With DFT (PBEsol), we obtain for ScAgTe2 [P-3m1] (remark: without LO-TO splitting) a highest-frequency Γ mode without LO–TO splitting of 225 1/cm. With hybrid DFT (HSE06), we obtain for Hf3SiO8 [I-42m] a calculated lowest direct band-gap energy E_dir of 6.562 eV. Calculations on SnScMg2 [P4/mmm] (pressure: 2 GPa) with HISS yield a density of states N(E) averaged over approximately EF ± 0.2 eV of 0.274 states/eV per atom and a mean Fermi velocity ⟨vF⟩ of 8.515 10⁵ m/s. Calculations on BeTe [Fm-3m] with r²SCAN+rVV10 yield a density of states N(E) averaged over approximately EF ± 0.2 eV of 0.273 states/eV per atom, a mean Fermi velocity ⟨vF⟩ of 6.890 10⁵ m/s and an energy relative to zinc blende of 561.1 meV per atom. Calculations on MoZrS4 [Cm] with r²SCAN+D3(BJ) yield a frequency of the lowest Γ-point optical mode (negative values denote imaginary frequencies) of 108.7 1/cm. Calculations on RhScTe [F-43m] with DFT (r2SCAN) yield an average volume per atom of 20.7 A^3/atom. Calculations on K5H4Cl [Immm] (at the lattice parameters of Rb5H4Cl) with hybrid DFT (HSE06) (remark: without LO-TO splitting) yield a highest-frequency Γ mode without LO–TO splitting of 631 1/cm. Calculations on Rh5InAl4 [P4/mmm] with MACE-MPA-0 (machine-learned potential) yield an elastic stiffness coefficient c44 of 96.58 GPa, a νH of 0.289, a polycrystalline longitudinal elastic wave velocity vl of 5.905 km/s, a S-wave velocity of the polycrystalline material of 3.216 km/s and a θD^el of 440.5 K. Calculations on Sn2CGe [P6_3mc] with r²SCAN+SOC yield an average volume per atom of 22.0 A^3/atom. With DFT (r2SCAN), we obtain for SnO2 [P21] an a-axis length of 5.430 angstrom, a unit-cell edge length b of 9.640 angstrom, a c of 5.757 angstrom, a crystal density of 3.755 g cm⁻³, a mean nearest-neighbour distance of 1.930 angstrom and a β (conventional cell) of 117.8 deg. As measured, SnO2 (cassiterite, P42/mnm) has a density of 6.99 g/cm³ (gem-quality mineral). Calculations on YLuTaAsO8 [I-4m2] with DFT (PBEsol) yield a bulk elastic modulus of 139 GPa. Calculations on YSbO3 [R3m] with MACE-MPA-0 (machine-learned potential) yield a θD^el of 303.8 K.